{"compound": "InGaZnO4", "space_group": "P2/m", "system": "Re on Ga's site, Ga and Zn ordered in rows, charge +3, spin 1/2, about Cs symmetry, nucleus: Re with 5 O at 1.79 to 2.08 Å, part of the defect and with the most spin", "method": "PBEsol on HSE06 geometries", "remark": "transition-metal guests' couplings missed their lab check; the orbital term is left out, and may be large", "axial ¹⁸⁷Re hyperfine coupling b (A∥ = a + 2b) [MHz]": -207}